Simulation summary

1. Ag$_{2}$Zn$_{3}$ (space group R$\bar{3}$m): r2SCAN theoretical band gap 0.00 eV
2. TlCo(SO$_{4}$)$_{2}$ (space group C2/m): r2SCAN+U formation energy -1.45 eV/atom